amorphous-phase SiO2, θ(F) = 4.1 nm⁻², etch step (*O)SiF3 + CF3(g) → *O• + SiF3(CF3)(g) (CF3• breaking the last Si-O back bond, from the Si side; once the site has reacted with 2 HF), starting geometry around one Si atom: Si-F bonds of 1.56, 1.57 and 1.57 Å, Si-O bond of 1.60 Å, in a cell of 1.45 nm² / transition-state theory on rev-vdW-DF2//r2SCAN+rVV10 (remark: r2SCAN+rVV10 missed its lab check on barriers; a lower path may exist; one patch of a glass that a learned potential made; one site of one small amorphous model; semilocal DFT tends to lower or remove radicals' barriers; the products lie above the transition state; the surface is metastable, as it has a lower form) / log10(rate/s⁻¹) per free site, from the gas at 1 Torr and 25 °C -43.4 / log10(rate/s⁻¹) per free site, from the gas at 1 Torr and 250 °C -24.7 / log10(rate/s⁻¹) per free site, from the gas at 1 Torr and 600 °C -14.6 / log10 of the rate coefficient in s⁻¹ for crossing the activation barrier from the adsorbed state, 25 °C -34.7
amorphous Si3N4 with 4.3 × 10¹⁴ F/cm² and 4.3 × 10¹⁴ NH/cm², etch step (*N)2(*NH)SiF + HF(g) → (*N)2SiF2···*NH2 (HF adding across the Si-N back bond (to *NH)), Si centre, starting bond lengths Si–F 1.59 Å, Si–N 1.69, 1.80 and 1.84 Å, surface area per cell 1.16 nm² / transition-state theory on HSE06-D3(BJ)//r2SCAN+rVV10 (remark: r2SCAN+rVV10 missed its lab check on barriers; its edge-sharing tetrahedra may be unusually reactive; one patch of a glass that a learned potential made; one site of one small amorphous model; the surface is metastable, as it has a lower form) / log10(r/s⁻¹) for barrier crossing per vacant site from the gas at 1 Torr and 25 °C -19.9 / log10(r/s⁻¹) for barrier crossing per vacant site from the gas at 1 Torr and 250 °C -10.3 / log10(r/s⁻¹) for barrier crossing per vacant site from the gas at 1 Torr and 600 °C -5.2 / log₁₀[k(25 °C)/s⁻¹] for reaction from the adsorbed complex -17.4 / log₁₀[k(250 °C)/s⁻¹] for reaction from the adsorbed complex -4.8 / log₁₀[k(600 °C)/s⁻¹] for reaction from the adsorbed complex 1.8
H-terminated Ge(111) (one H per surface Ge atom), etch step (*Ge)SiH2(OH) + HCl(g) → *GeH + SiH2Cl(OH)(g) (HCl breaking the last Si-Ge back bond), simulation box with 1.25 nm² in-plane area / transition-state theory on RPBE//r2SCAN+rVV10 (remark: r2SCAN+rVV10 missed its lab check on barriers) / log10(r/s⁻¹) for barrier crossing per vacant site from the gas at 1 Torr and 25 °C -22.1 / log10(r/s⁻¹) for barrier crossing per vacant site from the gas at 1 Torr and 250 °C -11.6 / log10(r/s⁻¹) for barrier crossing per vacant site from the gas at 1 Torr and 600 °C -5.9